First-principles data

crystal	system	functional	remark	result
H-covered Si(001)-2×1, with its top layer of Ge	reaction H* + H* → H2(g) (recombinative desorption) at neighbouring atoms of two dimers in one row (Ge-H and Ge-H), surface cell area 2.36 nm²	rev-vdW-DF2//r²SCAN+rVV10	r2SCAN+rVV10 missed its lab check on barriers; its electronic state is in doubt	reverse reaction barrier relative to the adsorbed product state -0.05 eV
V_O defect in the interface region of a-SiO2 on a-InGaZnO4, interface model 2	1.8 Å into the amorphous SiO2 from interface 1, total charge +1, reaction: among the atoms of Si-H-Si, a step that breaks In-O, In-O, Zn-O, O-Si and Si-H and forms In-O, In-O, Si-Si and O-H	r²SCAN	one path at one site in one model; a more direct path may be much lower; more than one step, with one saddle converged; the products have a lower arrangement; not checked against measurements	reverse reaction barrier 1.72 eV
normal O site near the interface of an amorphous HfO2 film on amorphous In3GaZn2O8	0.4 Å into the amorphous HfO2 from interface 1, total charge +1, reaction: O-H → H on another O, sought towards the channel's middle	HSE	one path at one site in one model; not checked against measurements	reverse reaction barrier 0.37 eV
ordinary Hf–O bond in the vicinity of the interface of amorphous HfO2 on amorphous InGaZn4O7	0.9 Å into the amorphous HfO2 from interface 1, total charge 0, reaction: Hf-O + H2 → Hf-H + H-O	HSE	one path at one site in one model; not checked against measurements	reverse reaction barrier 0.94 eV
vacant N site near the interface of Si3N4 on both polar faces of Al0.25Ga0.75N	1.2 Å into the amorphous Si3N4 from interface 1, the metal face, (0001), of Al0.25Ga0.75N against Si3N4, total charge +2, reaction: H in the N vacancy → the vacancy + H on a nearby anion	HISS	one path at one site in one model; a higher saddle may be missing; more than one step, with one saddle converged; the products have a lower arrangement; not checked against measurements	reverse reaction barrier 2.42 eV
an O vacancy near the interface of amorphous Al2O3 on amorphous InGa3Zn2O8	0.8 Å into the amorphous InGa3Zn2O8 from interface 2, total charge +2, reaction: H in the O vacancy + H on a nearby anion → the vacancy + H2	HSE	one path at one site in one model; not checked against measurements	reverse reaction barrier 1.20 eV
an O vacancy near the interface of amorphous HfO2 on amorphous In2O3	0.3 Å into the amorphous In2O3 from interface 2, total charge +1, reaction: H in the O vacancy → the vacancy + H on a nearby anion	HISS	one path at one site in one model; the products have a lower arrangement; not checked against measurements	reverse reaction barrier 0.93 eV; energy change of the reaction (products minus reactants) 0.86 eV
(2×1)-reconstructed Si(100) surface with each dimer atom capped by a single F	etch step (*Si)CF3 + HF(g) → *SiF + CHF3(g) (HF breaking the last C-Si back bond; once the site has reacted with 2 F2; C in place of the reacting Si atom), 1.18 nm² supercell	rev-vdW-DF2//r²SCAN+rVV10	r2SCAN+rVV10 missed its lab check on barriers; may include the relief of strain in an etched pit	activation energy of the reverse reaction starting from the adsorbed products 3.11 eV
CoCl2 (10-14)	ligand transfer Cl* + Zn(C2H5)2 → C2H5* + ZnCl(C2H5), which hands C2H5 to a top Co atom (originally bonded to 5 Cl), surface unit cell of 1.49 nm²	RPBE//r²SCAN+rVV10	r2SCAN+rVV10 missed its lab check on barriers; a lower path may exist; a spin crossing wasn't calculated; its electronic state is in doubt	activation energy of the reverse reaction, measured from the adsorbed products 0.72 eV; maximum energy climb along the path through desorption, from any state to a later one 0.98 eV
Si DB with Si_2O backbonding near the HfO2/Si(001) interface	0.6 Å into the Si from interface 2, the lower (001) face of Si against HfO2, total charge 0, reaction: Si-H + H′2 → Si-H′ + HH′	HSE	one path at one site in one model; the products have a lower arrangement; this method missed its lab check	reverse reaction barrier 1.39 eV
a regular O atom near the interface of amorphous Al2O3 on bixbyite In2O3(001)	0.0 Å into the amorphous Al2O3 from interface 2, total charge +1, reaction: O-H → H on another O, sought towards the channel's middle	r²SCAN	one path at one site in one model; the products have a lower arrangement; not checked against measurements	reverse reaction barrier 1.00 eV; energy change of the reaction (products minus reactants) -0.90 eV
a Si dangling bond (backed by two O and one Si) near the interface of SiO2 on Si0.75Ge0.25(110) strained to Si	1.4 Å into the amorphous SiO2 from interface 1, total charge 0, reaction: Si• + H2O → Si-OH + H	HSE	one path at one site in one model; the released atom ends up bonded, not free; an end point may not be fully relaxed; more than one step, with one saddle converged; not checked against measurements	reverse reaction barrier 1.06 eV
near-interface Si dangling-bond defect backed by one N and two C at nitrided SiO2 on 4H-SiC(11-20)	0.6 Å into the 4H-SiC from interface 1, total charge 0, reaction: Si-F + H2O → Si-OH + HF	HSE	one path at one site in one model; an end point may not be fully relaxed; more than one step, with one saddle converged; not checked against measurements	reverse reaction barrier 0.40 eV
F-terminated α-quartz SiO2(0001) (9.7 F/nm²)	etch step (*O)SiF3 + HF(g) + HF(g) → *OH + HF(g) + SiF4(g) (HF breaking the last Si-O back bond, with a second HF as the proton's relay; once the site has reacted with 1 HF), 1.44 nm² supercell	rev-vdW-DF2//r²SCAN+rVV10	r2SCAN+rVV10 missed its lab check on barriers; a higher saddle may lie on the way; the saddle covers only a later part of the step; the saddle covers only part of the step	activation energy of the reverse reaction starting from the adsorbed products 1.77 eV
clean amorphous HfO2 surface	etch step *HfBr3 + HBr(g) → *HfBr3-Br + H (on 1 O) (HBr splitting its H-Br bond; once the site has reacted with 3 HBr), surface unit cell of 1.19 nm²	ωB97M-V//r²SCAN+rVV10	not checked against measurements; a higher saddle may lie on the way; a lower path may exist; a surface atom is also pulled from its site; one patch of a glass that a learned potential made; other bonds change too; the product isn't quite the equation's; the saddle covers only a later part of the step; the saddle covers only part of the step; the saddle may be that of another motion	activation energy of the reverse reaction 0.82 eV
an N dangling bond (backed by three Ga) near the interface of Al2SiO5 on GaN(0001)	1.1 Å into the GaN from interface 2, the N face, (000-1), of GaN against Al2SiO5, total charge 0, reaction: N• + H2 → N-H + H	r²SCAN+rVV10	one path at one site in one model; a doubtful saddle; no saddle lies above both ends; the released atom ends up bonded, not free; not checked against measurements	reverse reaction barrier 0.73 eV
N3≡Ga• dangling bond near the HfO2/GaN(0001) interface	0.7 Å into the GaN from interface 1, the Ga face, (0001), of GaN against HfO2, total charge 0, reaction: Ga• + H2 → Ga-H + H	LC-ωPBE	one path at one site in one model; the end was held apart, and is no minimum; the released atom ends up bonded, not free; a doubtful saddle; no saddle lies above both ends; not checked against measurements	reverse reaction barrier 0.00 eV
pristine (001) facet of anatase TiO2	etch step CHF3(g) → CF2 (near the surface, with no covalent bond to it) + F (on 1 Ti) + H (on 1 O) (CHF3 breaking its C-F bond), surface unit cell of 1.28 nm²	RPBE//r²SCAN+rVV10	not checked against measurements; a higher saddle may lie on the way; the saddle covers only a later part of the step; the saddle covers only part of the step	activation energy of the reverse reaction 0.17 eV
O vacancy near the interface of monoclinic-phase HfO2(001) on an amorphous SiO2 layer	1.5 Å into the monoclinic HfO2 from interface 1, total charge 0, reaction: the O vacancy + H2 → 2 H on its cations	HISS	one path at one site in one model; the H2 is bound to the site; not checked against measurements	reverse reaction barrier 1.51 eV
bare m-ZrO2(-111) surface	etch step *OH + *OH → *O + H2O(g) (H2O forming from OH and a neighbouring OH; once the site has reacted with 2 HBr), surface unit cell of 1.33 nm²	RPBE//r²SCAN+rVV10	not checked against measurements; a higher saddle may lie on the way; the initial surface may have a lower form; the saddle covers only a later part of the step; the saddle covers only part of the step	activation energy of the reverse reaction, measured from the adsorbed products 0.59 eV
Si DB with N_2O backbonding near the Si2N2O/Si(001) interface	3.5 Å into the amorphous Si2N2O from interface 1, total charge 0, reaction: Si• + HCl → Si-Cl + H	HSE	one path at one site in one model; an end point may not be fully relaxed; more than one step, with one saddle converged; the products have a lower arrangement; not checked against measurements	reverse reaction barrier 0.17 eV
a Ge dangling bond (backed by three Ge) near the interface of GeO2 on Ge(001)	1.5 Å into the Ge from interface 2, total charge 0, reaction: Ge-H → bare Ge + H in a nearby bond	RPBE	one path at one site in one model; may include a change elsewhere in the stack; more than one step, with one saddle converged; the products have a lower arrangement; not checked against measurements	reverse reaction barrier 0.43 eV
clean Ge(001)-2×1, strained by +1.5% in its plane	reaction Si2H6(g) → SiH3* + SiH3* (dissociative adsorption; the two halves go to facing atoms of two dimer rows) at whichever two nearby dimer atoms give the lowest path (bare Ge and bare Ge), 2.64 nm² cell	HSE06-D3(BJ)//r²SCAN+rVV10	r2SCAN+rVV10 missed its lab check on barriers; a lower path may exist; other bonds change too; the product isn't quite the equation's	activation energy of the reverse reaction 0.31 eV
single O vacancy near where Al2O3 meets the Ga-terminated (001) face of GaAs	0.1 Å into the amorphous Al2O3 from interface 1, the upper cation-terminated (001) face of GaAs against Al2O3, total charge +1, reaction: H in the O vacancy → the vacancy + H on a nearby anion	HISS	one path at one site in one model; the products have a lower arrangement; not checked against measurements	reverse reaction barrier 0.57 eV; energy change of the reaction (products minus reactants) 1.07 eV